| compound | case | theory | remark | relative energy (polar Pca2_1 film = 0) [meV per formula unit] |
|---|---|---|---|---|
| t-HfO2:Be (P42/nmc) with 3.12% Be on the cation sublattice and 1.56% charge-compensating V_O on the O sublattice | εxx = εyy = 0% referred to the polar phase's (001) plane, this phase's own lowest-energy orientation, one SQS realization, Hf31BeO63 | r²SCAN | the same calculation in r2SCAN+rVV10 missed its lab check; the tetragonal cell is distorted, and is tetragonal only on average | 35.7 |